Computed values

formula	space group	method	HSE06 Rashba coefficient αR at the CBM [eV Å]	HSE06 overall share of conduction-band-edge spins along a single axis [%]	direct–fundamental bandgap difference ΔEg in HSE06 with SOC [eV]	overall proportion of VBM spin polarization along one axis from HSE06 [%]	valley splitting at the valence band maximum (HSE06) [meV]
LaSbTe₃	R3m, #160	HSE06 with spin-orbit coupling	3.27	50	0.00	50	0.000
LaBi2Te4I	R3m	HSE06 with spin-orbit coupling	3.11	50	0.00	50	0.000